DFT results

## m-zirconium(IV) oxide, N-La pair (N_O–La_Zr), charge -1, spin 1/2, on the O site with 4 Zr at a mean 2.21 Å, about C1 symmetry, nucleus: O with 3 Zr at 2.05 to 2.13 Å, 2.83 Å from the atom with the most spin
PBEsol on HSE06 geometries results
remark: this charge is never the stable one
¹⁷O Fermi contact term: -2.78 MHz
axial component of the ¹⁷O hyperfine tensor, (A∥ − A_iso)/2: -2.91 MHz
CQ(¹⁷O): -0.41 MHz
net spin within the atom's Voronoi cell: 0.017 electrons

## monoclinic hafnium(IV) oxide (No. 14), vacancy-Nb pair (V_O–Nb_Hf), charge -1, spin 1, on the O site with 4 Hf at a mean 2.20 Å, about C1 symmetry, nucleus: O with 3 Hf at 2.14 to 2.17 Å and 1 Nb at 2.24 Å, 2.24 Å from the atom with the most spin
HSE06 results
¹⁷O Fermi contact term: 0.96 MHz
axial component of the ¹⁷O hyperfine tensor, (A∥ − A_iso)/2: 1.88 MHz
net spin within the atom's Voronoi cell: 0.064 electrons
integrated p spin density inside the atomic PAW sphere: 0.009 electrons

## α-aluminum(III) oxide, Y-Ga pair (Y_Al–Ga_Al), charge -1, spin 1/2, about C1 symmetry, nucleus: O with 3 Al at 1.83 to 1.97 Å and 1 Ga at 1.88 Å, 1.88 Å from the atom with the most spin
PBEsol on HSE06 geometries results
remark: this charge is never the stable one
¹⁷O Fermi contact term: -68.3 MHz
axial component of the ¹⁷O hyperfine tensor, (A∥ − A_iso)/2: -6.02 MHz
CQ(¹⁷O): 2.28 MHz
net spin within the atom's Voronoi cell: 0.040 electrons

## hafnium zirconate (HfZrO4) (No. 7), Sc-Al pair (Sc_Hf–Al_Hf), polar orthorhombic phase, Hf and Zr in alternate (001) planes, charge -1, spin 1/2, about C1 symmetry, nucleus: O with 1 Al at 1.99 Å, 1 Hf at 2.05 Å and 1 Zr at 2.19 Å, 2.33 Å from the atom with the most spin
HSE06 results
remark: this charge is never the stable one
¹⁷O Fermi contact term: -43.2 MHz
axial component of the ¹⁷O hyperfine tensor, (A∥ − A_iso)/2: -31.0 MHz
CQ(¹⁷O): -2.08 MHz
η_EFG: 0.45
net spin within the atom's Voronoi cell: 0.184 electrons
integrated s spin density inside the atomic PAW sphere: 0.007 electrons